First-principles data

[rev-vdW-DF2] surface reaction between Al(CH3)3* and WOF4* giving Al(CH3)3F* and WOF3* on tungsten (110) (remark: further bonds break past the saddle): tungsten-fluorine distance in the activated complex (bond being broken) = 2.19 angstrom, length of the forming Al-F bond in the transition state = 2.85 angstrom, ν‡ (magnitude of the imaginary frequency, fixed slab) = 71 cm^-1, net Bader charge of the adsorbate at the transition state = -1.72 e, E_ZPE(TS) − E_ZPE(IS) = 0.03 eV
[DFT (r2SCAN)] BeTe (space group F-43m), in tension along [110], other stresses relaxed: σ_true at 15% tensile strain = 10.0 GPa, σ_true at 17.5% tensile strain = 10.8 GPa, σ_true at 20% tensile strain = 11.3 GPa, σ_true at 22.5% tensile strain = 11.6 GPa, σ_true at 25% tensile strain = 11.7 GPa, σ_true at 27.5% tensile strain = 11.7 GPa
[HISS] interstitial H near the interface of amorphous ZrO2 on amorphous Al2O3, 0.3 Å into the amorphous Al2O3 from interface 2, bonded to 1 O at charge +1, bonded to 2 Zr at charge -1, Fermi level at the VBM of amorphous ZrO2, against H2 molecules (remark: one site in one model; not checked against measurements): ΔHf (q = +1) = -3.55 eV, ΔHf (q = -1) = 4.71 eV
[DFT (r2SCAN)] amorphous indium gallium oxide with an atomic In:Ga ratio of 1:2, Ga atom (bonded to 4 O; to 5 O without the defect; 1.93 Å from the defect) at an O vacancy (charge +2; the missing O was bonded to 3 Ga; nearest metals Ga at 1.9 Å, Ga at 2.2 Å, Ga at 2.6 Å, In at 2.8 Å and Ga at 3.1 Å) (remark: such values missed their lab check; a learned potential made the glass; includes a lasting rearrangement of the glass): gallium-71 quadrupolar coupling C_Q = -8.7 MHz, quadrupole asymmetry parameter η = 0.39
[r2SCAN+rVV10] I-adsorbed Rh(100) (θ = 13.9 I/nm², initially adsorbate-free surface), 1.15 nm² slab cell (remark: a rebuilt layer, which a real surface needn't reach; its electronic state is in doubt; r2SCAN+rVV10's magnetism here may be an artefact): number of broken back bonds per cell = 16
[DFT (r2SCAN)] amorphous mixed oxide of indium, gallium and zinc in the atomic proportions 1:2:1, O atom (bonded to 3 Ga; 3.48 Å from the defect) at an O vacancy (charge +2; the missing O was bonded to 1 In, 1 Ga and 1 Zn; nearest metals Ga at 1.9 Å, Zn at 2.1 Å, In at 3.0 Å, In at 3.1 Å and In at 3.4 Å) (remark: not checked against measurements; a learned potential made the glass; the structure isn't a minimum in HSE06; includes a lasting rearrangement of the glass; without the cell's charged background, about 0.2 eV higher per unit of positive charge; with the core hole its sign may differ): initial-state O 1s core-level binding energy shift relative to the O average in the defect-free film = 0.20 eV, initial-state O 1s core-level shift (CLS) from the same atom's binding energy in the pristine structure = 0.00 eV
[optB88-vdW on rev-vdW-DF2 geometries] pristine tetragonal W2N (001), isostructural with β-Mo2N, ordered monolayer of the amine C6H7N (R-NH2 → RNH2*, R = phenyl), 3.64 molecules per square nanometre, with 2 in the computational cell (remark: not checked against measurements; noisy by about 0.05 eV): substrate work function before coating = 4.23 eV
[HSE06 (partly with r2SCAN force constants) + T-matrix and Boltzmann transport] InAs (indium arsenide), interstitial magnesium, defect charge +2, concentration 1e20 cm⁻³, carrier-phonon scattering not included (remark: the same calculation in r2SCAN missed its lab check on dopants that give free carriers; the defect's scattering is probably a little low): ⟨τph-def⁻¹⟩ at 0.5 THz (IFC perturbation only) = 0.027 ns⁻¹, ⟨τph-def⁻¹⟩ at 1 THz (IFC perturbation only) = 1.1 ns⁻¹, ⟨τph-def⁻¹⟩ at 1.5 THz (IFC perturbation only) = 30 ns⁻¹, ⟨τph-def⁻¹⟩ at 2 THz (IFC perturbation only) = 76 ns⁻¹
[PBEsol at r2SCAN's lattice] rutile titanium dioxide (space group No. 136), hydrogen-vacancy pair (H_i–V_Ti), defect charge -3, Cs point symmetry (remark: the perfect host has unstable modes in r2SCAN): hydrogen–oxygen bond distance in the defect center = 0.987 angstrom, H···A distance (A = nearest acceptor faced by the defect H, here O) = 2.196 angstrom
[r2SCAN-D4/SMD//B3LYP-D4] reaction of H3O⁺(aq) with the SiGe model cluster Si(GeH3)2(OH)-GeH3 that hydrolyzes the Si–Ge bond, microsolvated by 3 additional H2O, c(etchant) = 1 mol/L, direct path without an adduct (remark: this method missed its lab check; the change with temperature is unreliable; probably too high, as the hydronium must stay beside the bond; ωB97M-V's barriers for Ge and SiGe are far above those from measured etch rates): common logarithm of the transition-state theory (TST) rate per bond per second in 1 molar etchant at 80 °C = -9.4, common logarithm of the transition-state theory (TST) rate per bond per second in 1 molar etchant at 160 °C = -7.3
[r2SCAN+rVV10 on rev-vdW-DF2 geometries] bare GaN(10-10), ordered monolayer of the carboxylic acid C5H10O2 (R-COOH → RCOO* + H*, R = butyl, H* on a surface anion), 2.43 molecules per nm², 2 per cell (remark: not checked against measurements): energy of reaction per attached molecule starting from the unfunctionalised substrate and the gas (negative if downhill) = -4.04 eV
[r2SCAN+rVV10] adsorbate-free Ta(110), F atom (in F4W; bonded to W) of reacted WF6 (split into F4W (on Ta) and 2 × F (on Ta)), 0.81 nm⁻² coverage (remark: other products may be lower): r(F-W) = 1.87 angstrom, Δz above the uppermost heavy atom of the adsorbate-free surface = 3.2 angstrom